Calculated properties

Within r²SCAN, LaMg11Pt (No. 12) is found to have a first-neighbor distance r(Mg–Pt) of 2.79 Å, a minimum Mg–Mg interatomic distance of 2.84 Å and a first-neighbor distance r(La–Mg) of 3.55 Å.
Within r²SCAN, Mg3Au2 (P-3m1) is found to have a first-neighbor distance r(Mg–Au) of 2.74 Å.
Within r2SCAN+rVV10, C11H16ClN3O6S2 (P-1) is found to have a first-neighbor distance r(H–N) of 1.01 Å, a first-neighbor distance r(C–H) of 1.08 Å, a first-neighbor distance r(C–N) of 1.35 Å, a minimum C–C interatomic distance of 1.38 Å, a first-neighbor distance r(C–O) of 1.43 Å and a first-neighbor distance r(O–S) of 1.44 Å.
GdFe4P12 (No. 204) was studied in r²SCAN, where its first-neighbor distance r(Fe–P) equals 2.24 Å and its first-neighbor distance r(Gd–P) equals 2.97 Å.
Mn3Fe2 (No. 166) was studied in r²SCAN, where its first-neighbor distance r(Mn–Fe) equals 2.63 Å.
Within r²SCAN, YZrCo2 (No. 123) is found to have a first-neighbor distance r(Zr–Co) of 2.73 Å and a first-neighbor distance r(Y–Co) of 2.99 Å.
Within r²SCAN, FePd3Pt4 (No. 12) is found to have a first-neighbor distance r(Fe–Pt) of 2.68 Å, a first-neighbor distance r(Pd–Pt) of 2.70 Å and a minimum Pd–Pd interatomic distance of 2.75 Å.
CsAgBeCl4 (P21/m) was studied in r2SCAN+rVV10, where its first-neighbor distance r(Be–Cl) equals 2.00 Å, its first-neighbor distance r(Ag–Cl) equals 2.55 Å and its first-neighbor distance r(Cs–Cl) equals 3.35 Å.